Calculated properties

Calculations on an O atom (bonded to 3 Ga at 1.78 to 1.96 Å) in a-InGaZnO4 (cooling rate 270 K/ps) (defect-free, quenched sample 7) with LAK on r2SCAN geometries (remark: such values missed their lab check; a learned potential made the glass) yield a ¹⁷O quadrupolar coupling constant C_Q of 4.39 MHz.